First-principles data

Task: estimate the PBEsol result for tetragonal ScPd4Au3 [I4/mmm, No. 139].
Answer: C33 219.0 GPa, C44 84.35 GPa, Poisson's ratio from the Hill-averaged bulk and shear moduli 0.356, aggregate compressional wave velocity VP 4.245 km/s, transverse wave speed cT in a polycrystalline solid 2.007 km/s and Debye characteristic temperature from elastic data 267.8 K

Task: estimate the DD-PBE0 result for the point defect Ba_Sr in rhombohedral Sr3ScRhO6 [R-3c, No. 167] (on 1 of 12 sublattice sites).
Answer: calculated largest eigenvalue gap in the neighborhood of the Fermi level 4.627 eV and calculated gap between the highest occupied and lowest unoccupied levels 4.627 eV

Task: estimate the PBEsol result for a neutral vanadium-on-iron antisite defect in tetragonal FeVO4 [I-4m2, No. 119] (24-atom host supercell) (remark: doubtful: the moment doesn't fit the electron count, so bands are partly filled on this k-mesh).
Answer: net magnetic moment of the simulation cell (spin only) 4.371 μB and maximum spin magnetic moment on a single atom 3.355 μB

Task: estimate the PBEsol+SOC result for the (001) surface of LiUN2 [I41/amd] (11.0 Å film).
Answer: surface energy γ 0.9 J m⁻²

Q: What does CHGNet 0.3.0+D3(BJ) (machine-learned potential) give for the (001) surface of monoclinic CuZrF6 [C2/m, No. 12] (film thickness 8.3 Å)?
A: The surface energy γ is 0.3 J m⁻².

Task: estimate the vdW-DF-cx result for the point defect Lu_Hf (site 2 of 2) in monoclinic Sr3CaHf4O12 [Pm, No. 6] (on 1 of 8 sublattice sites) (remark: doubtful: it includes the strain energy of another functional's geometry).
Answer: substitutional energy 3.1 eV

Task: estimate the HSE06 result for triclinic KAgReBr3Cl3 [P1, No. 1].
Answer: volume 32 Å3/atom

Q: What does r²SCAN give for hexagonal SrCu3 [P63/mmc, No. 194]?
A: The E_f is -0.1 eV/atom.

Q: What does LDA give for monoclinic Ba3Hf3As5P [Cm, No. 8] (remark: doubtful: it includes the strain energy of another functional's geometry)?
A: The E_f is -1.1 eV/atom.

Q: What does SG4 give for the (100) surface of tetragonal LaRuIrB2 [I-4m2, No. 119] (film thickness 5.9 Å)?
A: The surface energy γ is 2.5 J m⁻².

Task: estimate the OFR2 result for rhombohedral Al4Ti2C5 [R-3m, No. 166].
Answer: density of states within about 0.4 eV of the Fermi energy 0.181 states/eV per atom

Task: estimate the LDA result for a (110) surface slab of TiTa2Ru4Al (roughly 9 Å in thickness, outermost Al sites occupied by Ir).
Answer: calculated energy gap 0.0 eV

Task: estimate the LDA result for the (100) surface of tetragonal BaPtSi3 [I4mm, No. 107] (film thickness 11.0 Å).
Answer: density of states within about 0.2 eV of the Fermi energy 0.428 states/eV per atom

Task: estimate the HSE06 result for the point defect Mn_Mo (site 3 of 3) in orthorhombic Mo3Rh5 [Amm2, No. 38] (on 1 of 12 sublattice sites).
Answer: density of states within about 0.4 eV of the Fermi energy 0.562 states/eV per atom, spin polarization near the Fermi level 1.55 %, net magnetic moment of the simulation cell (spin only) 2.816 μB and maximum spin magnetic moment on a single atom 4.160 μB

Task: estimate the r²SCAN result for the (100) surface of tetragonal Ti8Si [I4/mmm, No. 139] (film thickness 12.9 Å).
Answer: surface energy γ 2.1 J m⁻²

Task: estimate the PET-OMat-S (machine-learned potential) result for Ti11PbAl4O2 [Pm] (close pair).
Answer: pair interaction energy (negative = attractive) 0.165 eV